First-principles data

| Formula | Space group | Case | Method | Remark | Result |
|---|---|---|---|---|---|
| Si | Fd-3m | lattice Si atom given an initial recoil energy, single 27.1 eV recoil along [-0.04 -0.73 1] in a 144-atom cell at 0 K, 4-fold Si coordination, launched 35° from the vector to a bonded neighbour, initial line of flight passing 0.6 Å from the Si atom 3.8 Å ahead | HSE06 on r2SCAN geometries | not checked against measurements | highest potential energy of any trajectory frame, referenced to the ideal crystal 23.98 eV |
| SiC | F-43m | lattice C atom given an initial recoil energy, single 39.1 eV recoil along [0.32 -0.48 1] in a 184-atom cell at 0 K, 4-fold Si coordination, launched 26° from the vector to a bonded neighbour, initial line of flight passing 0.8 Å from the Si atom 1.7 Å ahead | r2SCAN molecular dynamics | - | E_pot(t = 270.98 fs) − E_pot(perfect crystal) 20.40 eV |
| AlN | P63mc | lattice N atom given an initial recoil energy, hexagonal wurtzite lattice, struck atom bound to 4 aluminum atoms, cell of 192 atoms at 0 K, a single 29.7 eV recoil in the [-0.79 -0.21 1 -0.34] direction, 40° from heading straight for a bonded atom, initial line of flight missing the aluminum atom 1.5 Å ahead by 1.2 Å | r2SCAN molecular dynamics | - | E_pot(t = 294.86 fs) − E_pot(perfect crystal) 15.23 eV |
| HfO2 | - | lattice O atom given an initial recoil energy, 192-atom monoclinic baddeleyite cell at 0 K, a < b < c setting, β = 99°, one event with 20.6 eV transferred to an atom bound to 4 Hf, knocked approximately 3° away from [-100] and 43° away from a bonded neighbour, with the O atom 2.2 Å ahead lying 1.2 Å off the initial line of flight | r2SCAN meta-GGA | not checked against measurements; may be off, as a trajectory didn't conserve energy well | highest potential energy of any trajectory frame, referenced to the ideal crystal 14.52 eV |
| Al2O3 | - | recoiling Al atom, corundum structure, bonded to 6 O, 190-atom cell at 0 K, kicked about 3° off the line of one of its bonds, towards that neighbour, 3° from pointing at a bonded neighbour, 115° from the c axis, on a line that passes 0.1 Å from the O atom 1.9 Å ahead, one trajectory after a recoil of 39.1 eV | HSE06 on r2SCAN geometries | not checked against measurements | highest potential energy of any trajectory frame, referenced to the ideal crystal 28.25 eV |